{"formula": "LiYPdSn", "sg": "F-43m, No. 216", "xc": "PET-OMat-S (machine-learned potential)", "shear modulus (Hill average) [GPa]": 43.40, "Young's modulus (Hill average) [GPa]": 110.5, "elastic constant C11 [GPa]": 118.0, "elastic constant C12 [GPa]": 62.29, "elastic constant C44 [GPa]": 58.47, "Poisson's ratio (Hill average)": 0.272}